{"formula": "interstitial H near the interface of SiO2 on Si(001)", "case": "0.6 Å into the amorphous SiO2 from interface 1, bonded to 2 Si at charge +1, bonded to 1 Si at charge -1", "xc": "HSE06", "remark": "one site in one model; a metastable level; its rebonding leaves an atom further out short of a bond; its depth differs with its charge; this method missed its lab check; includes rebonding", "vertical transition level relative to the Si valence band maximum, q = 0 → +1 [eV]": 0.00, "relaxation energy after the vertical transition from charge 0 to +1 [eV]": 0.93, "ΔQ (+1/0) [amu^½ Å]": 8.3}